Calculated properties

When the B-O bond-breaking reaction in wet etching of borosilicate glass (modeled as a BF2-OSi(OH)3 cluster) by aqueous H3PO4 (microsolvated by 3 extra waters, 1 mol/L etchant, associative route) is calculated with B3LYP-D4/C-PCM (remark: this method missed its lab check; rough, as its top isn't a saddle), the free energy difference at 25 °C between the two points that fix the ωB97M-V barrier (upper minus lower) is 75.7 kJ/mol.
When the aqueous-phase oxidation of GeH(SiH3)(OH)-SiH3 (a cluster representing SiGe) at the Ge-Si bond by the HO2⁻ ion (stepwise oxidative pathway, 1 M etchant, 3 added explicit waters) is calculated with B3LYP-D4/C-PCM (remark: this method missed its lab check; ωB97M-V's barriers for Ge and SiGe are far above those from measured etch rates), the free energy difference at 25 °C between the two points that fix the ωB97M-V barrier (upper minus lower) is 27.5 kJ/mol.
We ran B3LYP-D4/C-PCM on the aqueous cleavage of the Si-H bond of Si(OH)-H on an edge of a ten-atom cage cut from silicon and capped with H, as on a (100) face (a cluster model of silicon) by F⁻ (microsolvated by 3 extra waters, 1 mol/L etchant, associative route) (remark: this method missed its lab check) and found that its free energy difference at 25 °C between the two points that fix the ωB97M-V barrier (upper minus lower) is 98.0 kJ/mol.
We ran B3LYP-D4/C-PCM on Si–O bond cleavage in Si(OH)2F-OSiH3 (a cluster model of SiO2) by OH⁻ in aqueous solution (microsolvated by 2 extra waters, 1 mol/L etchant, associative route) (remark: this method missed its lab check) and found that its free energy difference at 25 °C between the two points that fix the ωB97M-V barrier (upper minus lower) is 67.0 kJ/mol.
When the aqueous reaction of [Ga(OH)3-NH2]⁻, a cluster representing GaN in basic solution, with OH⁻ to cleave the Ga-N bond (hydrolysis reaction, 3 additional explicit waters, etchant concentration 1 mol/L) is calculated with B3LYP-D4/C-PCM (remark: this method missed its lab check; continuum solvation is poor at so high a charge; the metal has fewer neighbors than in many solids, so may react far more easily than its film; the metal may hold too few waters; ωB97M-V's barriers on metals are below measured ones), the free energy difference at 25 °C between the two points that fix the ωB97M-V barrier (upper minus lower) is 14.0 kJ/mol.
We ran B3LYP-D4/C-PCM on aqueous Ge–H oxidation of germanium, modeled as a GeH(GeH3)2-H cluster, with H2O2 as the oxidant (1 further explicit water, etchant at 1 mol/L, one-step oxidation) (remark: this method missed its lab check; B3LYP-D4 and ωB97M-V disagree, so the saddle may be misplaced; ωB97M-V's barriers for Ge and SiGe are far above those from measured etch rates) and found that its free energy difference at 25 °C between the two points that fix the ωB97M-V barrier (upper minus lower) is 112.5 kJ/mol.
We ran B3LYP-D4/C-PCM on Si–H bond cleavage in the silicon cluster model SiH(SiH3)2-H by HF2⁻ in aqueous solution (1 further explicit water, etchant at 1 mol/L, associative path) (remark: this method missed its lab check; B3LYP-D4 and ωB97M-V disagree, so the saddle may be misplaced; with so few waters the separated reactants lie too high, so the etchant seems too reactive) and found that its free energy difference at 25 °C between the two points that fix the ωB97M-V barrier (upper minus lower) is 115.6 kJ/mol.
When Zr–O scission in ZrO2 by NH2OH(aq) (attacking atom: O, cluster model: Zr(OH)3-OZr(OH)3) (reactants plus 3 explicit H2O, etchant conc. 1 M, direct non-adduct route) is calculated with B3LYP-D4/C-PCM (remark: this method missed its lab check; the metal has fewer neighbors than in many solids, so may react far more easily than its film; the metal may hold too few waters; ωB97M-V's barriers on metals are below measured ones; forms with a further bridge, which can be much lower, were left out), the free energy difference at 25 °C between the two points that fix the ωB97M-V barrier (upper minus lower) is 50.5 kJ/mol.
We ran B3LYP-D4/C-PCM on the rupture of the Si–N linkage of Si(NH2)(OH)2–N(SiH3)2 (a molecular model of silicon nitride) by HF and H3O⁺ acting together in water (3 more waters included explicitly, 1 mol dm⁻³ etchant with its components already associated, proceeds associatively) (remark: this method missed its lab check; probably overstates the barrier, as another protonated group would leave first; ωB97M-V's Si-N barriers are far below those from measured etch rates) and found that its free energy difference at 25 °C between the two points that fix the ωB97M-V barrier (upper minus lower) is 24.6 kJ/mol.
When the splitting of the SiH(OH)-Si bond by H2O at a (100)-type edge atom of a water-solvated ten-atom silicon cage with dangling bonds saturated by hydrogen (+3 explicit H2O, pure H2O, direct, no adduct) is calculated with B3LYP-D4/C-PCM (remark: this method missed its lab check), the free energy difference at 25 °C between the two points that fix the ωB97M-V barrier (upper minus lower) is 80.1 kJ/mol.
We ran B3LYP-D4/C-PCM on rupture of the silicon–carbon bond of the low-k organosilicate model compound Si(CH3)3-CH3 by the F⁻ anion in an aqueous medium (reactants plus 3 explicit H2O, etchant conc. 1 M, direct non-adduct route) (remark: this method missed its lab check; B3LYP-D4 and ωB97M-V disagree, so the saddle may be misplaced) and found that its free energy difference at 25 °C between the two points that fix the ωB97M-V barrier (upper minus lower) is 223.7 kJ/mol.
When the breaking of the In-O bond by HF(aq) in indium silicate modeled as the cluster In(OH)2(H2O)-OSi(OH)3 (3 additional explicit H₂O, etchant at 1 mol L⁻¹, path starting with binding of the new group at the metal center) is calculated with B3LYP-D4/C-PCM (remark: this method missed its lab check; the metal has fewer neighbors than in many solids, so may react far more easily than its film; the metal may hold too few waters; ωB97M-V's barriers on metals are below measured ones; forms with a further bridge, which can be much lower, were left out), the free energy difference at 25 °C between the two points that fix the ωB97M-V barrier (upper minus lower) is 29.3 kJ/mol.
When HF attack on a Ge(SiH3)3-SiH3 cluster representing SiGe with Ge–Si bond rupture in aqueous medium (reactants plus 3 explicit H2O, etchant conc. 1 M, direct non-adduct route) is calculated with B3LYP-D4/C-PCM (remark: this method missed its lab check; ωB97M-V's barriers for Ge and SiGe are far above those from measured etch rates), the free energy difference at 25 °C between the two points that fix the ωB97M-V barrier (upper minus lower) is 208.5 kJ/mol.
We ran B3LYP-D4/C-PCM on the aqueous oxidation of the Si-Si bond of Si(SiH3)(PH2)(OH)-SiH3 (a cluster model of silicon with phosphorus) by HO2⁻ (stepwise oxidative pathway, 1 M etchant, 3 added explicit waters) (remark: this method missed its lab check) and found that its free energy difference at 25 °C between the two points that fix the ωB97M-V barrier (upper minus lower) is 44.8 kJ/mol.
When Si-N bond breaking by H2O (aqueous, Si3N4 cluster model Si(NHSiH3)(NH2)2-NH2) (neat H₂O, associative path, 3 added explicit H₂O) is calculated with B3LYP-D4/C-PCM (remark: this method missed its lab check; ωB97M-V's Si-N barriers are far below those from measured etch rates), the free energy difference at 25 °C between the two points that fix the ωB97M-V barrier (upper minus lower) is 75.3 kJ/mol.
We ran B3LYP-D4/C-PCM on the aqueous cleavage of the Si-N bond of Si(OH)3-NH2 (a cluster model of silicon nitride) by water (helped by F⁻) (3 further explicit waters, etchant at 1 mol/L, associative path) (remark: this method missed its lab check; a lower path may exist; ωB97M-V's Si-N barriers are far below those from measured etch rates) and found that its free energy difference at 25 °C between the two points that fix the ωB97M-V barrier (upper minus lower) is 59.1 kJ/mol.
We ran B3LYP-D4/C-PCM on the aqueous cleavage of the Si-Si bond of Si(BH3⁻)(SiH3)(OH)-SiH3 (a cluster model of silicon with boron) by HF (reactants plus 3 explicit H2O, etchant conc. 1 M, direct non-adduct route) (remark: this method missed its lab check) and found that its free energy difference at 25 °C between the two points that fix the ωB97M-V barrier (upper minus lower) is 112.2 kJ/mol.
When the aqueous cleavage of the Si-O bond of Si(CH3)3-OSi(OH)3 (a cluster model of a silylated oxide or low-k film) by water (helped by NH4⁺) (reactants plus 3 explicit H2O, etchant conc. 1 M, direct non-adduct route) is calculated with B3LYP-D4/C-PCM (remark: this method missed its lab check), the free energy difference at 25 °C between the two points that fix the ωB97M-V barrier (upper minus lower) is 135.1 kJ/mol.
When the reaction [Ga(OH)3–NH2]⁻(aq) + H3PO4(aq) (Ga–N cleavage, cluster model of GaN in alkali) (3 additional explicit H₂O, etchant at 1 mol L⁻¹, path starting with binding of the new group at the metal center) is calculated with B3LYP-D4/C-PCM (remark: this method missed its lab check; the metal has fewer neighbors than in many solids, so may react far more easily than its film; the metal may hold too few waters; ωB97M-V's barriers on metals are below measured ones), the free energy difference at 25 °C between the two points that fix the ωB97M-V barrier (upper minus lower) is 44.7 kJ/mol.
When aqueous Si-N bond rupture in the Si(OSiH3)2(NH2)-NHSiH3 cluster model of Si oxynitride with HF and H3O⁺ as co-reactants (3 more waters included explicitly, 1 mol dm⁻³ etchant with its components already associated, proceeds associatively) is calculated with B3LYP-D4/C-PCM (remark: this method missed its lab check; probably overstates the barrier, as another protonated group would leave first; another path, with a much lower barrier, may be taken instead; ωB97M-V's Si-N barriers are far below those from measured etch rates), the free energy difference at 25 °C between the two points that fix the ωB97M-V barrier (upper minus lower) is 29.3 kJ/mol.
When the oxidative attack of H2O2 on the Si–Si bond of SiHF2–SiH3 (a cluster representing silicon) in water (stepwise oxidative pathway, 1 M etchant, 3 added explicit waters) is calculated with B3LYP-D4/C-PCM (remark: this method missed its lab check), the free energy difference at 25 °C between the two points that fix the ωB97M-V barrier (upper minus lower) is 54.3 kJ/mol.
We ran B3LYP-D4/C-PCM on the breaking of the Zr-O bond by H3PO4(aq) in zirconium silicate modeled as the cluster Zr(OH)3-OSi(OH)3 (3 additional explicit H₂O, etchant at 1 mol L⁻¹, path starting with binding of the new group at the metal center) (remark: this method missed its lab check; the metal has fewer neighbors than in many solids, so may react far more easily than its film; the metal may hold too few waters; ωB97M-V's barriers on metals are below measured ones; forms with a further bridge, which can be much lower, were left out) and found that its free energy difference at 25 °C between the two points that fix the ωB97M-V barrier (upper minus lower) is 55.0 kJ/mol.
We ran B3LYP-D4/C-PCM on the aqueous cleavage of the Ge-O bond of Ge(OH)F2-OGe(OH)3 (a cluster model of GeO2) by OH⁻ (3 further explicit waters, etchant at 1 mol/L, associative path) (remark: this method missed its lab check) and found that its free energy difference at 25 °C between the two points that fix the ωB97M-V barrier (upper minus lower) is 56.0 kJ/mol.
When the aqueous cleavage of the Si-O bond of Si(OSi(OH)3)(OH)2-OSi(OH)3 (a cluster model of SiO2) by HF (microsolvated by 3 extra waters, 1 mol/L etchant, associative route) is calculated with B3LYP-D4/C-PCM (remark: this method missed its lab check), the free energy difference at 25 °C between the two points that fix the ωB97M-V barrier (upper minus lower) is 47.2 kJ/mol.
We ran B3LYP-D4/C-PCM on H3PO4-assisted hydrolysis of the Si–N bond in the SiCN cluster model Si(NH2)3-N(CH3)SiH3 in aqueous solution (microsolvated by 3 extra waters, 1 mol/L etchant, associative route) (remark: this method missed its lab check; probably overstates the barrier, as another protonated group would leave first; rough, as its top isn't a saddle; B3LYP-D4 and ωB97M-V disagree, so the saddle may be misplaced; ωB97M-V's Si-N barriers are far below those from measured etch rates) and found that its free energy difference at 25 °C between the two points that fix the ωB97M-V barrier (upper minus lower) is 47.0 kJ/mol.
When the breaking of the boron–oxygen bond of B(OH)2–OSi(OH)3, a molecular model of borosilicate glass, by solvent water with the aid of HF (microsolvated by 3 extra waters, 1 mol/L etchant, associative route) is calculated with B3LYP-D4/C-PCM (remark: this method missed its lab check), the free energy difference at 25 °C between the two points that fix the ωB97M-V barrier (upper minus lower) is 46.6 kJ/mol.
We ran B3LYP-D4/C-PCM on Si–H bond oxidation by peracetic acid (PAA) in water for the Si(GeH3)3-H cluster model of SiGe (oxidation in a single elementary step, 1 molar etchant, 3 more waters included explicitly) (remark: this method missed its lab check; B3LYP-D4 and ωB97M-V disagree, so the saddle may be misplaced) and found that its free energy difference at 25 °C between the two points that fix the ωB97M-V barrier (upper minus lower) is 99.2 kJ/mol.
We ran B3LYP-D4/C-PCM on Si–Si bond cleavage by water in the Si cluster model Si(SiH3)F2-SiH3 in the aqueous phase (neat H₂O, associative path, 3 added explicit H₂O) (remark: this method missed its lab check) and found that its free energy difference at 25 °C between the two points that fix the ωB97M-V barrier (upper minus lower) is 95.8 kJ/mol.
We ran B3LYP-D4/C-PCM on OH⁻-induced rupture of the Si–Cl bond of Si(OH)3-Cl in aqueous media (reactants plus 3 explicit H2O, etchant conc. 1 M, direct non-adduct route) (remark: this method missed its lab check) and found that its free energy difference at 25 °C between the two points that fix the ωB97M-V barrier (upper minus lower) is 55.0 kJ/mol.
We ran B3LYP-D4/C-PCM on the aqueous cleavage of the In-N bond of InCl2(H2O)-NH2 (a cluster model of InN) by HCl (3 further explicit waters, etchant at 1 mol/L, its parts already together, a path on which the metal first binds the new group) (remark: this method missed its lab check; the metal has fewer neighbors than in many solids, so may react far more easily than its film; the metal may hold too few waters; ωB97M-V's barriers on metals are below measured ones) and found that its free energy difference at 25 °C between the two points that fix the ωB97M-V barrier (upper minus lower) is 50.8 kJ/mol.
When aqueous Ti–N bond cleavage by H2O2 (O–O bond intact) in the Ti(OH)3-NH2 cluster model of an oxidized titanium nitride surface (3 additional explicit H₂O, etchant at 1 mol L⁻¹, path starting with binding of the new group at the metal center) is calculated with B3LYP-D4/C-PCM (remark: this method missed its lab check; the metal has fewer neighbors than in many solids, so may react far more easily than its film; the metal may hold too few waters; ωB97M-V's barriers on metals are below measured ones), the free energy difference at 25 °C between the two points that fix the ωB97M-V barrier (upper minus lower) is 40.4 kJ/mol.
We ran B3LYP-D4/C-PCM on the aqueous cleavage of the Ga-N bond of GaCl2(H2O)-NH2 (a cluster model of GaN) by HF (3 further explicit waters, etchant at 1 mol/L, a path on which the metal first binds the new group) (remark: this method missed its lab check; the metal has fewer neighbors than in many solids, so may react far more easily than its film; the metal may hold too few waters; ωB97M-V's barriers on metals are below measured ones) and found that its free energy difference at 25 °C between the two points that fix the ωB97M-V barrier (upper minus lower) is 46.6 kJ/mol.